Simulation summary

At the MACE-MPA-0 (machine-learned potential) level, tetragonal SnSiO₄ (space group P4̄2₁m) (+0.75% equibiaxial strain in (001)) shows a strain energy of 1.160 meV per atom and an average in-plane stress (tensile positive) of 2.388 GPa.

According to r2SCAN meta-GGA, TiPtSi (space group Pnma) (-1.2% biaxial strain in the (100) plane) has a strain energy of 5.201 meV per atom and an average in-plane stress (tensile positive) of -4.658 GPa.

At the SevenNet-0+D3(BJ) (machine-learned potential) level, orthorhombic Li₂GaAlO₄ (space group C222₁) (+2% equibiaxial strain in (001)) shows a strain energy of 3.512 meV per atom and an average in-plane stress (tensile positive) of 2.621 GPa.

According to LAK, Pb6PAs3 (space group R-3m) (+1.5% biaxial strain in the (0001) plane) (remark: doubtful: it includes the strain energy of another functional's geometry) has a strain energy of -5.905 meV per atom.

At the MACE-MPA-0+D3(BJ) (machine-learned potential) level, 2H-Ge (-1.6% equibiaxial strain in (101̄0)) shows a strain energy of 6.439 meV per atom and an average in-plane stress (tensile positive) of -2.847 GPa.

According to BLYP, rhombohedral Lu₄ScGaAl₂O₁₂ (space group R3) (+2.4% [11̄00] uniaxial strain) (remark: doubtful: it includes the strain energy of another functional's geometry) has a strain energy of -0.225 meV per atom.

At the DFT (PBE) level, Pb2ZrTiO6 (space group Pmm2) (+2.4% biaxial strain in the (010) plane) shows a strain energy of 6.217 meV per atom and an average in-plane stress (tensile positive) of 2.867 GPa.

At the PBE+D3(BJ) level, monoclinic ZrI₄ (space group P2/c) (-1.2% [100] uniaxial strain) shows a strain energy of 0.335 meV per atom and a uniaxial stress σ (positive in tension) of -0.196 GPa.

According to MACE-MPA-0 (machine-learned potential), orthorhombic ZrP₂ (space group Pnma) (+2% [010] uniaxial strain) has a strain energy of 4.068 meV per atom and a uniaxial stress σ (positive in tension) of 4.008 GPa.

According to SevenNet-0 (machine-learned potential), trigonal In₃P₂As (space group P3m1) (-1% equibiaxial strain in (0001)) has a strain energy of 1.878 meV per atom and an average in-plane stress (tensile positive) of -1.098 GPa.

At the rigid-ion Morse (force field) level, tetragonal ZrO₂ (uniaxial strain ∥ [001]: +3%, transverse dimensions constant) (remark: doubtful: this method may have relaxed the cell to another structure than the given one) shows a strain energy of 19.77 meV per atom and a uniaxial stress σ (positive in tension) of 18.72 GPa.

At the DFT (PBE) level, orthorhombic Si₂GeO₆ (space group C222) (-0.8% [100] uniaxial strain) shows a strain energy of 0.404 meV per atom and a uniaxial stress σ (positive in tension) of -0.943 GPa.

According to GFN1-xTB (tight binding), trigonal TiO₂ (space group P3₁21) (-0.8% [11̄00] uniaxial strain) has a strain energy of 0.156 meV per atom and a uniaxial stress σ (positive in tension) of -0.368 GPa.

At the MACE-MPA-0 (machine-learned potential) level, hexagonal YMn₃Nb₃Ge₆ (space group P6mm) (-1.6% equibiaxial strain in (0001)) shows a strain energy of 7.094 meV per atom and an average in-plane stress (tensile positive) of -4.269 GPa.

According to DFT-LDA, low cristobalite (SiO₂) (+2.25% shear, axes [001] and [100]) has a strain energy of 1.532 meV per atom and a tangential stress of 1.546 GPa.

According to DFT (PBE), TiFeCoPt (space group P4mm) (+3% uniaxial strain along [110], other dimensions held) (remark: doubtful) has a strain energy of 9.792 meV per atom.

According to PET-OMat-S (machine-learned potential), orthorhombic MnCoPtPd (space group Pmm2) (-0.5% [100] uniaxial strain) has a strain energy of 0.217 meV per atom and a uniaxial stress σ (positive in tension) of -0.986 GPa.

According to DFT (PBEsol), trigonal Li₆CdIn₅ (space group P3m1) (-1.6% equibiaxial strain in (0001)) has a strain energy of 4.192 meV per atom and an average in-plane stress (tensile positive) of -1.984 GPa.

At the r2SCAN meta-GGA level, Ba2SnTiO6 (space group P4mm) (+4.5% shear strain between [001] and [100]) shows a strain energy of 9.228 meV per atom and a tangential stress of 4.834 GPa.

According to MACE-MPA-0 (machine-learned potential), Sn2GeSi (space group Pmm2) (+0.5% uniaxial strain along [001]) has a strain energy of 0.083 meV per atom and a uniaxial stress σ (positive in tension) of 0.183 GPa.

At the PW91 level, cubic perovskite BaZrO₃ (-2.4% [110] uniaxial strain) shows a strain energy of 6.204 meV per atom and a uniaxial stress σ (positive in tension) of -5.493 GPa.

At the PET-MAD-S 1.6 (machine-learned potential) level, Ga4Al2N3As3 (space group P3m1) (-3% biaxial strain in the (0001) plane, other dimensions held) shows a strain energy of 21.91 meV per atom and an average in-plane stress (tensile positive) of -7.650 GPa.

According to DFT-LDA, rhombohedral graphite (C) (space group R3̄m) (+2% biaxial strain in (0001), no Poisson relaxation) has a strain energy of 23.87 meV per atom and an average in-plane stress (tensile positive) of 24.64 GPa.

At the DFT (PBE) level, monoclinic TaNO (space group C2/m) (+0.75% shear, axes [001] and [010]) shows a strain energy of 0.149 meV per atom and a tangential stress of 0.450 GPa.